DFT results

interstitial H near the interface of amorphous HfO2 on monolayer MoS2, 0.3 Å into the monolayer MoS2 from interface 1, bonded to 1 O at charge +1, bonded to 1 Hf at charge -1 by HSE06+D3(BJ) (remark: one site in one model; shallow levels aren't counted) → charge state of lowest formation energy for EF from Ev to Ec of monolayer MoS₂ 1 e